First-principles data

NbMoSi (space group P-62m); r²SCAN; ab-plane electron-phonon resistivity at 300 K 88.66 μΩ·cm; phonon-induced electrical resistivity in the c direction at 300 K 40.84 μΩ·cm; electron-phonon coupling constant λ 0.316; electron MFP at 300 K 5.226 nm
Ba2TiNbO6 (space group Fm-3m), at 6 GPa; LDA; average DOS within approximately ±0.2 eV of the Fermi level 0.204 states/eV per atom
In4Ga2P3As3 (space group P3m1, #156), at 3 GPa; HSE06; computed direct band gap 0.969 eV
AgCuAl4 (space group R-3m, #166), on the lattice of RuCuAl4; r2SCAN+rVV10; average DOS within approximately ±0.2 eV of the Fermi level 0.263 states/eV per atom
LaCaNi4In2 (space group P-6m2, #187); PET-OMat-S (machine-learned potential); second-order elastic constant C44 21.29 GPa; Poisson's ratio (Hill) 0.307; longitudinal sound speed in the polycrystalline material 3.807 km/s; polycrystalline transverse sound velocity 2.008 km/s; θD from the mean sound velocity 246.7 K
GeSi7 (space group Pmm2, #25), +2% uniaxial strain along [001]; Tersoff (force field); V/N 20.5 A^3/atom
Li2Sc2Se3Te (space group C2, #5); r²SCAN; crystallographic density Dx 3.448 g/cm3; mean nearest-neighbour (NN) spacing 2.602 Å; unit-cell edge length a 13.47 Å; unit-cell edge length b 6.130 Å; unit-cell edge length c 6.130 Å; conventional unit-cell parameter β 117.0 °
PbCdSn2S4 (space group C2/m, #12); r2SCAN+SOC; computed band gap 0.53 eV
Cd4HgS4Te (space group Imm2, #44); DD-r2SCANH+SOC; computed band gap 1.21 eV
Pb2Be4S3Se3 (space group P3m1, #156); PET-MAD-S 1.6 (machine-learned potential); V/N 21.2 A^3/atom
Cs3LaSc2S6 (space group Cm, #8); GGA-PBEsol; incompressibility 45 GPa
PbSi3CGe3 (space group Amm2), +1.5% biaxial strain in the (010) plane; GGA-PBEsol (remark: without LO-TO splitting); ω_max(Γ) 632 cm⁻¹